monoclinic Ta8TiW2 (space group C2/m, no. 12) was studied in r2SCAN, where its NN Ta–W separation equals 2.73 Å and its NN Ti–Ta separation equals 2.80 Å. Within r2SCAN, cubic Co4Ga4Y3 (space group I-43m, no. 217) is found to have a NN Co–Ga separation of 2.29 Å and a NN Y–Ga separation of 3.00 Å. Within r2SCAN, tetragonal Ba5FGe3 (space group I4/mcm, no. 140) is found to have a nearest-neighbour Ge–Ge distance of 2.53 Å, a NN Ba–F separation of 2.65 Å and a NN Ba–Ge separation of 3.47 Å. orthorhombic CaPd (space group Cmcm, no. 63) was studied in r2SCAN, where its nearest-neighbour Pd–Pd distance equals 2.75 Å and its NN Ca–Pd separation equals 3.02 Å. CsTlPdBr4 (space group Pmmm) was studied in r2SCAN+rVV10, where its NN Pd–Br separation equals 2.46 Å, its NN Tl–Br separation equals 3.41 Å and its NN Cs–Br separation equals 3.61 Å. orthorhombic Cl4InSc (space group Pbcn, no. 60) was studied in r2SCAN+rVV10, where its NN Sc–Cl separation equals 2.42 Å and its NN In–Cl separation equals 2.97 Å. Within r2SCAN, orthorhombic Cu4Sc2Zn5 (space group Fmmm, no. 69) is found to have a nearest-neighbour Zn–Zn distance of 2.42 Å, a NN Cu–Zn separation of 2.44 Å and a NN Sc–Cu separation of 2.83 Å. Within r2SCAN, La2Pd4Ge3P (space group P-4m2) is found to have a NN Pd–Ge separation of 2.48 Å, a NN Pd–P separation of 2.48 Å and a NN La–Ge separation of 3.25 Å. Within r2SCAN+rVV10, Cs2NaAs (space group P63/mmc) is found to have a NN Na–As separation of 3.14 Å and a NN Cs–Na separation of 3.70 Å. tetragonal Cu4PdY5 (space group P4/mmm, no. 123) was studied in r2SCAN, where its NN Y–Cu separation equals 3.00 Å and its NN Y–Pd separation equals 3.02 Å. Within r2SCAN, monoclinic Ag2O7P2 (space group C2/m, no. 12) is found to have a NN P–O separation of 1.51 Å and a NN Ag–O separation of 2.12 Å. Within r2SCAN, monoclinic Al9Ir3La2 (space group C2/c, no. 15) is found to have a NN Ir–Al separation of 2.60 Å and a NN La–Al separation of 3.08 Å.